Simulation summary

| formula | space group | case | method | remark | E$_{f}$ − E$_{f}$,min for Ru sites, Al-rich limit bounded by zero native defect formation energy [eV] | E$_{f}$ − E$_{f}$,min for Ru sites, Ti-rich limit bounded by zero native defect formation energy [eV] | ΔE$_{f}$ relative to the most stable Ru site (midpoint chemical potentials) [eV] |
|---|---|---|---|---|---|---|---|
| Al$_{3}$Ti | I4/mmm, #139 | Ru replacing Al (Ru$_{\mathrm{Al}}$), the 2b Al site, D022 structure | PBEsol | not checked against measurements | 3.03 | 0.64 | 1.78 |